First-principles data

With DFT-r2SCAN, we obtain for rhombohedral Ti₃CdC₂ (R3̄m) a shear strain at the peak stress of 6 % and an ideal shear strength of the (001) planes along a of 2.4 GPa.
With DFT-r2SCAN, we obtain for trigonal HfTi₈PbSi₂C₆ (P3m1) a shear strain at the peak stress of 2 % and an ideal shear strength of the (001) planes along a of 1.8 GPa.
With DFT-r2SCAN, we obtain for trigonal Mg₃Hf₅B₈ (P3̄m1) a shear strain at the peak stress of 4 % and an ideal shear strength of the (001) planes along a of 2.1 GPa.
Calculations on α-titanium silicocarbide with DFT-r2SCAN yield a shear strain at the peak stress of 12 % and an ideal shear strength of the (001) planes along a of 14.7 GPa.
With DFT-r2SCAN, we obtain for tetragonal Mn₅SiB₂ (I4/mcm) a shear strain at the peak stress of 22 % and an ideal shear strength of the (001) planes along a of 26.0 GPa.